Calculated properties

r2SCAN predicts that the (10-10) ScZnIn surface (P-62m, #189) (19.7 Å film) has an electronic DOS in a window of about ±0.2 eV centered on the Fermi energy of 0.676 states/eV per atom.
r2SCAN predicts that MgCd3Se3Te (P3m1) has a lattice parameter a of 4.389 Å and a unit cell dimension c of 14.31 Å.
PBEsol predicts that a neutral vacancy on the Te sublattice in ordered ScTe<sub>0.5</sub>Se<sub>0.5</sub> (P-6m2, #187) (36-atom cell, from the pure elements) has a formation energy of 3.8 eV.
optB88-vdW gives Mo substituting for Ta in Ta2V3Ni (R-3m) (1 in 8) an electronic DOS in a window of about ±0.4 eV centered on the Fermi energy of 1.154 states/eV per atom.
HSE06 gives a neutral vacancy on the Mg sublattice in MgCdZn<sub>2</sub>Te<sub>4</sub> (R3m, #160) (32-atom cell, from the pure elements) (remark: doubtful: it includes the strain energy of another functional's geometry) a formation energy of 4.3 eV.
HSE06 gives a neutral Ag self-interstitial in Au<sub>9</sub>AgIn<sub>2</sub> (P4/mmm, #123) (24-atom cell) (remark: doubtful) an electronic DOS in a window of about ±0.4 eV centered on the Fermi energy of 0.253 states/eV per atom.
HSE06 predicts that a neutral vacancy on the Na sublattice in Na<sub>2</sub>CdBr<sub>4</sub> (Cmmm, #65) (28-atom cell) (remark: doubtful: the run may have ended in a false, metastable or unconverged electronic or spin state) has a calculated largest eigenvalue gap in the neighborhood of the Fermi level of 4.189 eV.
rVV10 gives Mn substituting for Cu in orthorhombic CuGeO<sub>3</sub> (1 in 6) (remark: not the ground state) a net spin magnetisation per cell of 8 Bohr magnetons and a maximum local spin moment of 3.312 Bohr magnetons.
r2SCAN gives NiAg<sub>2</sub>Cu<sub>4</sub> (R3m, #160) a lattice parameter a of 2.666 Å, a unit cell dimension c of 44.67 Å, a calculated density of 9.576 g/cc, an average nearest-neighbor distance of 2.540 Å and a shortest interatomic contact of 2.463 Å.
PBEsol+D3(BJ) gives SnSi3O8 (P-4m2) (remark: doubtful) a directional harmonic mean hole mass ⟨1/m<sub>h</sub>*⟩⁻¹ of 2.075 mₑ.
r2SCAN predicts that the (110) K<sub>3</sub>Sb<sub>2</sub> surface (C2/c, #15) (12.9 Å film) has an electronic DOS in a window of about ±0.2 eV centered on the Fermi energy of 0.714 states/eV per atom.
MVS gives Hf substituting for Zr (next to 8 In, 1 Mg and 3 Zr) in MgZr<sub>5</sub>In<sub>6</sub> (P-1, #2) (1 in 10) an electronic DOS in a window of about ±0.4 eV centered on the Fermi energy of 0.543 states/eV per atom.
PBE0-1/3 gives Ba<sub>3</sub>As<sub>2</sub>O<sub>8</sub> (R-3m, #166) a calculated largest eigenvalue gap in the neighborhood of the Fermi level of 7.801 eV and a calculated energy of the lowest unoccupied state relative to the highest occupied state of 7.801 eV.
r2SCAN predicts that the (010) surface of CoPSe (Pca21) (11.1 Å film) has a calculated smallest valence-to-conduction band gap at the same k-point of 0.908 eV.
r²SCAN+rVV10 predicts that Pd substituting for Pt in Ir<sub>2</sub>Pt (I4/mmm, #139) (1 in 9) has an electronic DOS in a window of about ±0.4 eV centered on the Fermi energy of 1.141 states/eV per atom.
AM05 gives Fe<sub>4</sub>Pt<sub>3</sub>Ni<sub>7</sub> (P4/mmm, #123) an electronic DOS in a window of about ±0.4 eV centered on the Fermi energy of 1.150 states/eV per atom, a near-E<sub>F</sub> spin polarization of -42.24 % and a maximum local spin moment of 2.662 Bohr magnetons.
r2SCAN gives Ti<sub>7</sub>RhAl<sub>4</sub>C<sub>4</sub> (P-3m1, #164) (middle pair) an electronic DOS in a window of about ±0.4 eV centered on the Fermi energy of 0.439 states/eV per atom and a defect pairing energy (negative when pairing is favourable) of -0.453 eV.
r2SCAN gives CaMg3 (P63/mmc) an average volume per atom of 27 Å³/atom.
HSE12 predicts that a neutral vacancy on the Te sublattice in a sheet of TeSe<sub>2</sub> (36-atom cell) (remark: doubtful: the run may have ended in a false, metastable or unconverged electronic or spin state) has an ionisation energy of 6.2 eV.
PBEsol predicts that Zn substituting for Cu (site 2 of 2) in Cu<sub>2</sub>I<sub>3</sub> (Cc, #9) (1 in 12) has a ΔE<sub>sub</sub> of -1.1 eV.
MACE-MPA-0 (machine-learned potential) gives La3Pt3Ge (P-1) a Voigt–Reuss–Hill shear modulus of 19.42 GPa, a Young's modulus E in the Hill approximation of 53.81 GPa, a ν<sub>VRH</sub> of 0.386, a polycrystalline longitudinal elastic wave velocity v<sub>l</sub> of 3.150 km s⁻¹, an isotropic aggregate V<sub>S</sub> of 1.359 km s⁻¹ and a θ<sub>D</sub> from the mean sound velocity of 157.9 K.
SevenNet-0 (machine-learned potential) gives Ba<sub>2</sub>ZnAsSb (P2<sub>1</sub>/m, #11) an average volume per atom of 36 Å³/atom.
PBEsol gives a neutral vacancy on the Cu sublattice in YCu<sub>3</sub>Al<sub>2</sub> (P6/mmm, #191) (36-atom cell) an electronic DOS in a window of about ±0.4 eV centered on the Fermi energy of 0.483 states/eV per atom.
PBEsol predicts that the (001) surface of GaVO4 (C2/m) (6.2 Å film) has an ionisation energy of 7.0 eV.
PBEsol gives the (001) TaW<sub>5</sub>Mo<sub>6</sub> surface (Immm, #71) (6.7 Å film) a surface energy γ of 3.5 J/m².
HSE12s gives the (110) ordered YGa<sub>0.2</sub>Al<sub>0.8</sub> surface (P4/mmm, #123) (7.5 Å film) an electronic DOS in a window of about ±0.2 eV centered on the Fermi energy of 0.761 states/eV per atom.
r2SCAN gives MgCd<sub>4</sub>Se<sub>2</sub>Te<sub>3</sub> (Cm, #8) a calculated bandgap of 1.2 eV.
GW (G0W0 from r²SCAN) predicts that a neutral Te vacancy in Ca4Te3Se (Pm-3m) (32-atom cell) has a calculated largest eigenvalue gap in the neighborhood of the Fermi level of 1.585 eV and a calculated energy of the lowest unoccupied state relative to the highest occupied state of 1.568 eV.
TM predicts that Cd substituting for Ag (13-fold site) in TiAg<sub>2</sub>Cu<sub>3</sub>Al<sub>4</sub> (Cm, #8) (1 in 6) has an electronic DOS in a window of about ±0.4 eV centered on the Fermi energy of 0.507 states/eV per atom.
BLYP+D3(BJ) predicts that an isolated sheet of AlSe (P6<sub>3</sub>mc, #186) (4 layers) has an ionisation energy of 4.8 eV.
DD-RSH-CAM gives Al substituting for B in AgBC<sub>4</sub>N<sub>4</sub> (P-43m, #215) (1 in 4) a calculated largest eigenvalue gap in the neighborhood of the Fermi level of 8.761 eV and a calculated energy of the lowest unoccupied state relative to the highest occupied state of 8.761 eV.
HSE12 predicts that a neutral vacancy on the Nb sublattice in Ti<sub>4</sub>NbN<sub>4</sub> (I4/m, #87) (36-atom cell) has an electronic DOS in a window of about ±0.4 eV centered on the Fermi energy of 0.264 states/eV per atom.